Calculated properties

Calculations on Ta(CH3O)(NH)* → Ta(NH)* + CH3O* on TaN(10-11) (ε phase, N-term.) with RPBE//rev-vdW-DF2 (remark: this method puts whole depositions too far uphill) yield a reaction energy E_rxn, non-interacting separate adsorbates of 0.69 eV.
Calculations on HF* + * → F* + H* on Al-terminated Al3Ta(110), with * a surface site with r2SCAN+rVV10//rev-vdW-DF2 (remark: not checked against measurements) yield a reaction energy E_rxn, non-interacting separate adsorbates of -1.38 eV.
With RPBE//r2SCAN+rVV10, we obtain for the reaction OMe* → O* + CH3* (ligand's decomposition on a metal; following MeOH → OMe* + H) on clean (111) surface of Rh (surface supercell of 0.99 nm²) (remark: not checked against measurements; its electronic state is in doubt; r2SCAN+rVV10's magnetism here may be an artefact) an energy change of the reaction of 0.10 eV and a reaction energy to the product, at the best site found of -0.02 eV.
Calculations on the reaction Mo(CH2CHCH2)* + O* → Mo(CH2CCH2)* + OH* on Mo(111) with optB88-vdW//rev-vdW-DF2 (remark: this method puts whole depositions too far uphill) yield a reaction energy E_rxn, non-interacting separate adsorbates of 0.62 eV.
With optB88-vdW//rev-vdW-DF2, we obtain for the fragmentation of adsorbed Co(CO)2 into Co(CO) and CO adspecies on Si-terminated CoSi2(111) (remark: this method puts whole depositions too far uphill) a reaction energy E_rxn, non-interacting separate adsorbates of -0.44 eV.
Calculations on the reaction Ge-H* + BuSH → Ge-SBu* + H2 (BuSH = butanethiol) on Si0.5Ge0.5(100), with OH on each dimer's Si and H on its Ge, on alternate sides of the row (supercell area of 1.22 nm²) with rev-vdW-DF2//r2SCAN+rVV10 (remark: not checked against measurements; one random arrangement of the alloy) yield a final-state energy with products adsorbed, relative to reactants at infinite separation of -0.91 eV, a net reaction energy with reactants and products at infinite separation of -0.85 eV and a desorption energy of the gaseous by-product of 0.06 eV.
With r2SCAN on r2SCAN+rVV10 geometries, we obtain for the reaction Ta-O + NH3 → Ta-NH2 + H-O of one molecule with one Ta-O bond in amorphous phase of Ta2O5 (representative scissile bond of 2.13 Å, attacked Ta center 6-fold coordinated by O, departing O 3-fold by Ta, angled 98° and 147° from that bond) (remark: the same calculation in r2SCAN+rVV10 missed its lab check on reaction energies; a learned potential made the glass; other bonds change too; the search is unsure in glasses with a metal; the attacked bond doesn't fully break) an E(product) − E(empty glass) − E(free molecule) of 1.42 eV.
Calculations on conversion of the ring species cyclo[CH2CH2CH2CH2CH2]* to cyclo[CH2CH2CH2CH2CH]* with release of H* onto Ru(10-11) with r2SCAN+rVV10//rev-vdW-DF2 (remark: not checked against measurements) yield a reaction energy E_rxn, non-interacting separate adsorbates of -0.69 eV.
With RPBE//rev-vdW-DF2, we obtain for CHCHCCHCH* → CHCHCCHC* + H* on Ni(111) (remark: not checked against measurements) a reaction energy E_rxn, non-interacting separate adsorbates of 0.17 eV.
Calculations on the reaction AlEt3 → C6H14Al* + H* (by C-H scission; AlEt3 = triethylaluminium) at a full inhibitor layer of (dimethylamino)trimethylsilane (bound by SiMe3(NMe2) → SiC5H14N* + ½ H2; 2.0 per nm²) on bare tungsten(110) (supercell area of 1.48 nm²) with rev-vdW-DF2//r2SCAN+rVV10 (remark: not checked against measurements) yield a final-state energy with products adsorbed, relative to reactants at infinite separation of -0.73 eV.
Calculations on the surface reaction CHNH_ads → CNH_ads + H_ads on TiN(100), N/Ti termination with r2SCAN+rVV10//rev-vdW-DF2 (remark: not checked against measurements) yield a reaction energy E_rxn, non-interacting separate adsorbates of 1.14 eV.
With ωB97M-V//r2SCAN+rVV10, we obtain for the reaction O-H* + Mo(cht)(CO)3 → O-Mo(CO)3(cht·H)* (Mo(cht)(CO)3 = tricarbonyl(cycloheptatriene)molybdenum) on amorphous Al2O3 surface bearing 7.2 OH groups per nm² (supercell area of 1.11 nm²) (remark: not checked against measurements; includes a surface proton's move; one patch of a glass that a learned potential made; the slab has a lower form) a reaction energy before product desorption, relative to the separated reactants, with the surface annealed of -0.37 eV.
With RPBE//rev-vdW-DF2, we obtain for the surface reaction AlHBr_ads → AlBr_ads + H_ads on Al3Sc(111), Al/Sc termination (remark: this method puts whole depositions too far uphill) a reaction energy E_rxn, non-interacting separate adsorbates of -0.22 eV.
Calculations on the reaction Co(tmeda)(C2H5)Cl* + H* → Co(tmeda)Cl* + C2H6* on Al/Co-terminated CoAl(110) (tmeda: tetramethylethylenediamine) with RPBE//rev-vdW-DF2 (remark: this method puts whole depositions too far uphill; the program warned about an electronic state) yield a reaction energy E_rxn, non-interacting separate adsorbates of -1.40 eV.
With r2SCAN+rVV10//rev-vdW-DF2, we obtain for the reaction TiCl4* + SiCl3* → TiCl3* + SiCl4* on Si-terminated TiSi(210) (axes b < c < a) (remark: this method puts whole depositions too far uphill) a reaction energy E_rxn, non-interacting separate adsorbates of 1.41 eV.
Calculations on the reaction Si-H + H2O → Si-OH + H2 of one molecule with one Si-H bond in a-SiCN:H with 21 at.% H (modeled as Si46N32C26H28) (for cleavage of one typical Si–H bond of length 1.49 Å, Si center bound to 1 H, 1 N and 2 C, departing H bound to 1 Si) with r2SCAN on r2SCAN+rVV10 geometries (remark: the same calculation in r2SCAN+rVV10 missed its lab check on reaction energies; the glass is a bond-switching model; other bonds change too; this glass's gap and easiest reactions may be those of defects) yield an energy change on reaction (starting from the free gas and the empty glass, by-product lost to the gas phase, negative if energetically favoured) of -0.84 eV.
With rev-vdW-DF2 on r2SCAN+rVV10 geometries, we obtain for the reaction Si-O + HF → Si-F + H-O of one molecule with one Si-O bond in amorphous phase of SiO2 (for one representative 1.63 Å Si–O bond, attacked Si coordinated by 4 O, leaving O by 2 Si, Si–O–Si angle 126°) (remark: the same calculation in r2SCAN+rVV10 missed its lab check on reaction energies; a learned potential made the glass) an E(product) − E(empty glass) − E(free molecule) of 0.21 eV.
With r2SCAN+rVV10//rev-vdW-DF2, we obtain for cyclo[CH(O)CHCHCHCHCHCHCH](ads) + O(ads) → cyclo[C(O)CHCHCHCHCHCHCH](ads) + OH(ads) on Cu(111) (remark: not checked against measurements) a reaction energy E_rxn, non-interacting separate adsorbates of -1.21 eV.
With HSE06-D3(BJ)//r2SCAN+rVV10, we obtain for the reaction O-H* + HfCp(NMe2)3 → O-Hf(C5H5)(NMe2)2* + HNMe2 (HfCp(NMe2)3 = (cyclopentadienyl)tris(dimethylamido)hafnium) at a full inhibitor layer of trichloro(propyl)silane (bound by Si(nPr)Cl3 + H* → SiC3H7Cl2* + HCl; 2.5 per nm²) on amorphous HfO2 surface bearing 6.7 OH groups per nm² (supercell area of 1.19 nm²) (remark: not checked against measurements; a spectator ligand has slipped on or left its metal; one patch of a glass that a learned potential made) a final-state energy with products adsorbed, relative to reactants at infinite separation of 1.39 eV.
Calculations on the reaction HCl* → Cl* + H* on Al/Ni-terminated NiAl(110) precovered with 8.5 O per nm² (0.94 nm² cell) with r2SCAN+rVV10//rev-vdW-DF2 (remark: not checked against measurements; the surface itself rearranges; the layer rearranges into a higher form than its reference, and a lower one may exist) yield a reaction energy E_rxn, non-interacting separate adsorbates of -0.56 eV.
With optB88-vdW//rev-vdW-DF2, we obtain for hydrogen transfer from adsorbed SiH2OCH(CH2N(CH3)2)(CH3) to the Ni/Si-terminated NiSi(111) surface leaving adsorbed SiHOCH(CH2N(CH3)2)(CH3) (remark: not checked against measurements; the surface itself rearranges) a reaction energy E_rxn, non-interacting separate adsorbates of -0.33 eV.
Calculations on the reaction N-H* + HfCpCl3 → N-Hf(C5H5)Cl2* + HCl (HfCpCl3 = trichloro(cyclopentadienyl)hafnium) on AlN(0001) with 75% of the surface Al atoms bearing NH2 and 25% bearing NH3 (supercell area of 1.00 nm²) with r2SCAN+rVV10 (remark: not checked against measurements; the polar slab has an unscreened field) yield a net reaction energy with reactants and products at infinite separation of 0.12 eV.
With r2SCAN+rVV10//rev-vdW-DF2, we obtain for dissociation of adsorbed CH2N into CH2* and N* on Si-terminated C54 TiSi2(111) (remark: not checked against measurements) a reaction energy E_rxn, non-interacting separate adsorbates of -0.75 eV.
With RPBE//rev-vdW-DF2, we obtain for the reaction Ni(iPr-dad)* → Ni* + iPr-dad* on Ni-terminated δ-Ni2Si(100) (axes b < a < c) (iPr-dad: 1,4-diisopropyl-1,4-diazabutadiene) (remark: this method puts whole depositions too far uphill) a reaction energy E_rxn, non-interacting separate adsorbates of 0.19 eV.
With r2SCAN+rVV10, we obtain for the reaction N-H* + Ta(NtBu)(NMe2)3 → N-Ta(NtBu)(NMe2)2* + HNMe2 (Ta(NtBu)(NMe2)3 = (tert-butylimido)tris(dimethylamido)tantalum) on a-Si3N4 slab terminated by NH2 (4.3 nm⁻²) and NH (4.3 nm⁻²) (supercell area of 1.16 nm²) (remark: not checked against measurements; its edge-sharing tetrahedra may be unusually reactive; one patch of a glass that a learned potential made; the slab has a lower form) a final-state energy with products adsorbed, relative to reactants at infinite separation of -1.40 eV, a net reaction energy with reactants and products at infinite separation of -0.79 eV and a desorption energy of the gaseous by-product of 0.61 eV.
With r2SCAN+rVV10//rev-vdW-DF2, we obtain for the COOH* → CO* + OH* reaction on aluminum-terminated γ-TiAl(110) (remark: not checked against measurements; the slab's lower magnetic state isn't used) a reaction energy E_rxn, non-interacting separate adsorbates of -1.45 eV.
Calculations on the reaction O-H* + MoCl5 → O-MoCl4* + HCl at a full inhibitor layer of 3-hexyne (bound by hexyne + H* → C6H11*; 2.7 per nm²), less one molecule per cell, on amorphous TiO2 with 4.1 OH per nm² (1.46 nm² cell) with r2SCAN+rVV10 (remark: not checked against measurements; one patch of a glass that a learned potential made; the separated products may be too high) yield a net reaction energy with reactants and products at infinite separation of -0.57 eV.
With RPBE//rev-vdW-DF2, we obtain for the surface step Ir(CH2CHCHCH2)* + O* → Ir(CH2CHCCH2)* + OH* on the (211) face of iridium (remark: this method puts whole depositions too far uphill) a reaction energy E_rxn, non-interacting separate adsorbates of 0.55 eV.
Calculations on MoOBr* → MoO* + Br* on the Mo/N-terminated β-Mo2N(001) surface with rev-vdW-DF2 (remark: this method puts whole depositions too far uphill) yield a reaction energy E_rxn, non-interacting separate adsorbates of 0.67 eV.
With r2SCAN+rVV10, we obtain for the reaction GaCH3* → Ga* + CH3* (decomposition of an adsorbed fragment; the group's CH3 moves to a surface Si atom that is two bonds from its site) bridging the two atoms of one dimer (Si and Si) on otherwise clean Si(001)-2×1 (2.36 nm² cell) (remark: not checked against measurements; the initial surface has a lower form; the surface rearranged as it relaxed) an energy change of the reaction of -1.22 eV.
Calculations on CH3CH2CH2CH3* → CH3CH2CH2CH2* + H* on Pt(111) with r2SCAN+rVV10//rev-vdW-DF2 (remark: not checked against measurements) yield a reaction energy E_rxn, non-interacting separate adsorbates of -0.25 eV.
With r2SCAN+rVV10//rev-vdW-DF2, we obtain for the surface step CHNC* + O* → CNC* + OH* on the (0001) face of cobalt (remark: not checked against measurements) a reaction energy E_rxn, non-interacting separate adsorbates of 0.31 eV.